tetragonal Li₅OCl₃ (space group P4/mmm, No. 123) | r²SCAN | calculated density 2.06 g cm⁻³ | formation energy with respect to competing phases 17 meV atom⁻¹ | cohesion energy 3.65 eV/atom